DFT results

Calculations on tetragonal VTaTi₂N₂ (P4mm, tetragonal) with RPA@r2SCAN (remark: doubtful: the cell and its end members may not have kept one structure) yield a formation energy referenced to the P4/nmm phases of TiVN and TiTaN of 29.43 meV atom⁻¹.

Calculations on a Sb atom occupying a Ge lattice site in hexagonal AlTi₄GeC₂ (P-6m2, hexagonal) (1 out of 4) with DFT-PBEsol yield a substitution energy E_sub of 0.49 eV.

With PBEsol+DMFT, we obtain for a Nb atom occupying a Se lattice site in orthorhombic nickel selenate (Cmcm, orthorhombic) (1 out of 6) a maximum long-time d-shell magnetic moment in the paramagnetic phase of 1.855 μ_B and an instantaneous d-shell moment (maximum over sites) of 1.897 μ_B.

Calculations on the orthorhombic Al₃As₂Sb(010) surface (Pmn2₁, orthorhombic) (film thickness 12.4 Å) with TASK yield an ionization potential (IP) of 5.32 eV.

Calculations on the tetragonal In₅PAs₄(100) surface (I4/mmm, tetragonal) (film thickness 4.0 Å) with WC yield a workfunction of 4.57 eV.

Calculations on Ti4P3 (I-43d) with DFT (LDA) yield a density of states within about 0.4 eV of the Fermi energy of 0.712 states/eV per atom.

Calculations on an In atom occupying a Ga lattice site in tetragonal SnGaMg₅ (P4/mmm, tetragonal) (1 out of 8) with TPSS (remark: doubtful: it includes the strain energy of another functional's geometry) yield a substitution energy E_sub of 0.45 eV.

With PET-MAD-S 1.6 (machine-learned potential), we obtain for trigonal CdScCsBr₆ (P312, trigonal) a bulk modulus K of 17 GPa.

Calculations on the tetragonal Al₂AgTi(110) surface (P4mm, tetragonal) (film thickness 4.2 Å) with DFT-r2SCAN yield a density of states within about 0.2 eV of the Fermi energy of 0.911 states/eV per atom.

Calculations on P substituting for S (next to 2 Cd and 2 Hg) in Cd2HgZnS4 (P-4m2) (1 in 16) with PET-OMat-S (machine-learned potential) yield a substitution energy E_sub of 1.44 eV.

With DFT-r2SCAN, we obtain for the trigonal Pb₂MgSe₃(10-10) surface (P-3m1, trigonal) (film thickness 7.2 Å) an electron affinity χ of 3.63 eV.

With HISS+SOC, we obtain for rhombohedral Cu₄C₄N₄Se₃S (R3m, rhombohedral) (remark: doubtful: it includes the strain energy of another functional's geometry) a formation energy referenced to the R3m phases of CuCNS and CuCNSe of 1.278 meV atom⁻¹.

Calculations on tetragonal Al₃Ni₂Ta (P4/mmm, tetragonal) with BEEF-vdW yield a mean atomic volume of 13.7 Å³ per atom.

With HSEsol+SOC, we obtain for the orthorhombic Al₂In₃As₄Sb(010) surface (Imm2, orthorhombic) (film thickness 8.5 Å) a calculated E_gap of 1.24 eV.

Calculations on triclinic HgCu₂SiS₂Te₂ (P1, triclinic) with PET-OMat-S (machine-learned potential) yield a mean atomic volume of 23.9 Å³ per atom.

Calculations on a neutral Sr vacancy defect in tetragonal SnZn₂AuSr (I4mm, tetragonal) (simulation box of 25 atoms) with MS1 yield a density of states within about 0.4 eV of the Fermi energy of 0.397 states/eV per atom.

Calculations on trigonal SnPb₂S₂Te (P-3m1, trigonal) with DFT-PBEsol yield a ΔHf of -0.44 eV atom⁻¹.

Calculations on a neutral Li-on-Ir antisite in LiIrF6 (R-3) (32-atom cell) with r2SCAN+rVV10 yield a density of states within about 0.4 eV of the Fermi energy of 0.226 states/eV per atom, a spin polarization near the Fermi level of -95.47 %, a total spin moment per cell of 4 μ_B and a largest on-site spin moment of 1.150 μ_B.

With DFT (LDA), we obtain for the (001) surface of Fe3Ni4 (Immm) (8.7 Å film) a workfunction of 4.36 eV.

With TM, we obtain for neutral Te on the Cd site in tetragonal HgCd₂STe₂ (I-4m2, tetragonal) (simulation box of 30 atoms) a calculated HOMO-LUMO energy gap ΔEHL of 0.000 eV.

Calculations on a Pb atom occupying a Ge lattice site (site 1 of 3) in orthorhombic Ir₃La₂MgGe₄ (C222, orthorhombic) (1 out of 12) with DFT-HSE06 yield a substitution energy E_sub of 1.81 eV.

Calculations on the trigonal PtTlAsO₆(11-20) surface (P312, trigonal) (film thickness 10.2 Å) with HSE12s yield an ionization potential (IP) of 8.32 eV.

With DFT-HSE06, we obtain for tetragonal Zn₂CdPbSe₄ (I-4, tetragonal) a lattice parameter a of 6.181 angstrom, a cell length c of 11.79 angstrom, a ρ of 5.651 g/cm³, a mean nearest-neighbour distance of 2.564 angstrom and a closest atom–atom distance of 2.479 angstrom.

Calculations on the rhombohedral Co₃Nb(0001) surface (R-3m, rhombohedral) (film thickness 20.5 Å) with SevenNet-l3i5 (machine-learned potential) yield a surface formation energy of 1.89 J m-2.

With PET-MAD-S 1.6 (machine-learned potential), we obtain for Ta8Pt (Fmmm) a ΔHf of -0.14 eV atom⁻¹.

Calculations on a neutral Se vacancy defect in rhombohedral LaNaSe₂ (R-3m, rhombohedral) (52-atom simulation cell, with respect to the elemental phases) with r2SCAN+rVV10 (remark: doubtful: the run may have ended in a false, metastable or unconverged electronic or spin state) yield an E_form of 5.05 eV.

With DFT-PBEsol, we obtain for a neutral N vacancy (site 2 of 4) in In3AlN4 (Pmn21) (32-atom cell, from the pure elements) an E_form of 2.24 eV.

Calculations on the tetragonal SnTe₃(101) surface (P4/nmm, tetragonal) (film thickness 8.3 Å) with DFT-HSE06 yield a workfunction of 4.73 eV.

Calculations on a Sn atom occupying a Ga lattice site (site 2 of 2) in triclinic Ga₂MnS₂Se₂ (P1, triclinic) (1 out of 10) with DFT-HSE06 yield a calculated maximum bandgap in the neighbourhood of the Fermi energy of 1.290 eV, a calculated HOMO-LUMO energy gap ΔEHL of 0.793 eV, a total spin moment per cell of 24 μ_B and a largest on-site spin moment of 4.504 μ_B.

Calculations on the monoclinic Al₅Ga₂N₇(100) surface (C2/m, monoclinic) (film thickness 9.1 Å) with HSE12s (remark: doubtful: the cells may differ in a second way, such as a distortion that only some of them made, so their differences needn't come from the stated change) yield an ionization potential (IP) of 5.56 eV.

With PET-OMat-S (machine-learned potential), we obtain for neutral As on the Mg site in tetragonal Zn₂Mg₂CsAs₃ (P-4m2, tetragonal) (32-atom simulation cell, with respect to the elemental phases) an E_form of 2.34 eV.

With DFT-PBEsol, we obtain for the (010) surface of Al2GaP2As (Imm2) (3.9 Å film) a calculated E_gap of 1.85 eV.